Calculated properties

formula & case & method & remark & vertical trap level E$_T$ − E$_V$(a-ZrO$_2$) for charge +1 → 0 [eV] & Franck-Condon shift in the final state of the +1 → 0 charge transition [eV] & ΔQ (+1/0) [amu^½ Å] \\
\hline
oxygen interstitial close to the amorphous ZrO$_2$/amorphous Al$_2$O$_3$ interface & 1.5 Å into the amorphous Al2O3 from interface 1, bonded to 1 Al + 3 Zr at charge +2, bonded to 3 Al + 1 Zr at charge -2 & HSE06 hybrid DFT & one site in one model; a metastable level; the glass itself may hold the carrier; the defect moves or rebonds away from this site; its depth differs with its charge; this method missed its lab check; includes rebonding & 2.87 & 2.29 & 16.5 \\